InAl3As4 (P-43m), interstitial Ar, an ordered alloy, with the pure elements as reservoirs by r²SCAN with HSE06 band edges (remark: a lower state may be missing; not checked against measurements) → defect formation energy with E_F halfway between the VBM and CBM 4.31 eV, preferred defect charge q with the electron chemical potential at mid-gap 0.00 e